Q: What does GGA-PBEsol give for S at the (11-21)[1-100] symmetric tilt grain boundary in hcp Ru (solute concentration per unit boundary area: 1.19 nm⁻²) (remark: the same calculation in r2SCAN missed its lab check)?
A: The E_seg at the most stable site (reference: most stable site in bulk Ru, negative = bound) is -1.41 eV.